First-principles data

We ran r2SCAN+rVV10 on a surface Ge atom (bonded to 3 Ge, and to Si of the adsorbate; 1.6 Å below the adsorbate-free surface's top heavy atom) beside reacted Si2H6 (split into H3OSi (with OH from the slab, on Ge) and H4Si (with no bond to the surface)) on Ge(100)-(2×1), with one OH and one H on each dimer, and every OH on the same side of the row (coverage 0.78 per nm²) (remark: other products may be lower) and found that its min. Ge-Ge bond distance is 2.45 Å, its maximum bond distance r_max(Ge–Ge) is 2.50 Å and its Ge(surface)-Si(adsorbate) bond distance is 2.39 Å.